DFT results

Crystal; Space group; System; Method; Remark; E_surf [J m-2]
CuAgCo2; No. 139; (1 0 0) slab, 7.1 Å film; vdW-DF; doubtful: it includes the strain energy of another functional's geometry; 1.42
ordered Mg0.5Cd0.25Hg0.25Te; No. 156; (11-20) slab, 4.6 Å film; HISS; doubtful: it includes the strain energy of another functional's geometry; 0.23